crystal; theory; remark; result
CO adsorbed on Mo(321); rev-vdW-DF2; -; "ΔE_ZPE,ads 0.03 eV; net charge of the adsorbed species by Bader analysis -1.11 e; work function change upon adsorption at one adsorbate per 1.11 nm² 0.15 eV; largest harmonic frequency of the adsorbed species 1228 cm^-1"
N2 adsorbed on Si-terminated hexagonal MoSi2(10-11); rev-vdW-DF2; the surface itself rearranges; "ΔE_ZPE,ads 0.06 eV; net charge of the adsorbed species by Bader analysis -0.72 e; work function change upon adsorption at one adsorbate per 1.07 nm² -0.14 eV; largest harmonic frequency of the adsorbed species 1777 cm^-1"